Calculated properties

CH₄ [#15]; HSE06+D3; smallest first-neighbour distance of hydrogen: 1.088 Å; distance from hydrogen to the furthest atom in its first coordination sphere: 1.089 Å
CsHF [#12]; r2SCAN (remark: doubtful: two programs disagree under PBEsol); smallest first-neighbour distance of hydrogen: 0.753 Å; distance from hydrogen to the furthest atom in its first coordination sphere: 0.753 Å